- rock-salt scandium monosulfide (Fm-3m, No. 225): DFT (r2SCAN) E<sub>f</sub> -2.11 eV per atom [observed: formation enthalpy = -413 kJ/mol (NaCl type, 298 K)]
- TlLu<sub>2</sub>C (R-3m, No. 166): DFT (r2SCAN) E<sub>f</sub> -0.57 eV per atom
- AgNaAs<sub>2</sub>Se<sub>4</sub> (Pc, No. 7): DFT (r2SCAN) E<sub>f</sub> -0.38 eV per atom
- TiN2 (P-6m2): DFT (r2SCAN) E<sub>f</sub> -0.80 eV per atom
- AlGaF<sub>6</sub> (R-3, No. 148): DFT (r2SCAN) E<sub>f</sub> -3.38 eV per atom
- Ir<sub>2</sub>MgS<sub>4</sub> (Fd-3m, No. 227): DFT (r2SCAN) E<sub>f</sub> -0.81 eV per atom
- AuIn3Te5 (P1): r2SCAN+rVV10 E<sub>f</sub> -0.35 eV per atom
- 2H β-gallium selenide: HSE06+D3 E<sub>f</sub> -0.67 eV per atom [observed: GaSe (phase not stated): formation enthalpy = -35 kcal/mol (298 K, combustion calorimetry)]
- Al<sub>2</sub>YN<sub>3</sub> (Cmc2<sub>1</sub>, No. 36): DFT (r2SCAN) E<sub>f</sub> -1.64 eV per atom
- AgCu3O2 (I4132): r2SCAN+U E<sub>f</sub> -0.48 eV per atom
- Bi<sub>2</sub>CaSr<sub>6</sub>F<sub>10</sub> (I4/mmm, No. 139): DFT (r2SCAN) E<sub>f</sub> -3.57 eV per atom
- SnPt<sub>3</sub>Cs<sub>2</sub>Te<sub>6</sub> (R-3m, No. 166): r2SCAN+rVV10 E<sub>f</sub> -0.63 eV per atom
- AlSr<sub>2</sub>BaP<sub>3</sub> (Cmce, No. 64): r2SCAN+rVV10 E<sub>f</sub> -1.24 eV per atom
- SnF3 (C2/c): r2SCAN+rVV10 E<sub>f</sub> -2.65 eV per atom
- ZnCuKAs (R3m, No. 160): r2SCAN+rVV10 E<sub>f</sub> -0.11 eV per atom
- In<sub>2</sub>YS<sub>4</sub> (Imma, No. 74): r2SCAN+rVV10 E<sub>f</sub> -1.24 eV per atom
- GaRu<sub>4</sub>Ge<sub>3</sub> (R3, No. 146): r2SCAN+rVV10 E<sub>f</sub> -0.30 eV per atom
- V<sub>2</sub>CH (P-3m1, No. 164): DFT (r2SCAN) E<sub>f</sub> -0.48 eV per atom
- VNbTiO<sub>6</sub> (Cm, No. 8): DFT (r2SCAN) E<sub>f</sub> -3.00 eV per atom
- TiSi<sub>15</sub>C<sub>16</sub> (P3m1, No. 156): hybrid DFT (HSE06) E<sub>f</sub> -0.24 eV per atom
- GaInNi<sub>2</sub>Ta<sub>2</sub> (P-4m2, No. 115): DFT (r2SCAN) E<sub>f</sub> -0.23 eV per atom
- TlZr<sub>3</sub> (Pm-3m, No. 221): r2SCAN+rVV10 E<sub>f</sub> -0.18 eV per atom
- SnRuMn (Pnma, No. 62): DFT (r2SCAN) E<sub>f</sub> -0.12 eV per atom
- Al<sub>2</sub>Ba<sub>3</sub>Si<sub>3</sub> (R32, No. 155): vdW-DF3-opt2 E<sub>f</sub> -0.34 eV per atom
- ThPdLa<sub>2</sub>O<sub>6</sub> (P4/mmm, No. 123): DFT (r2SCAN) E<sub>f</sub> -3.23 eV per atom
- VPtO<sub>4</sub> (C2/m, No. 12): r2SCAN+U E<sub>f</sub> -1.56 eV per atom
- CoHf<sub>4</sub>Si (P4/mcc, No. 124): DFT (r2SCAN) E<sub>f</sub> -0.45 eV per atom
- BaCd2As2 (Pnma): HSE06+D3 E<sub>f</sub> -0.74 eV per atom
- lead scandium antimonate (R3, No. 146): revTPSS E<sub>f</sub> -1.83 eV per atom
- BaZnHBO<sub>3</sub> (P-6, No. 174): hybrid DFT (HSE06) E<sub>f</sub> -2.03 eV per atom
- ZnTa2O6 (R3): HSEsol E<sub>f</sub> -2.67 eV per atom
- Pd<sub>2</sub>Nb<sub>7</sub>Li<sub>3</sub> (P4/mmm, No. 123): DFT (r2SCAN) E<sub>f</sub> -0.13 eV per atom